First-principles data

| compound | system | theory | remark | number of adsorbate–surface bonds averaged over the molecules [per molecule] | avg. bond length, adsorbate S to substrate Cu [angstrom] |
|---|---|---|---|---|---|
| clean copper (111) surface | ordered monolayer of the thiol C7H8S (R-SH → RS* + ½ H2, R = benzyl), packing density 4.55 molecules/nm², 2 per supercell | rev-vdW-DF2 | without the metal adatoms that real thiolates bind | 3 | 2.46 |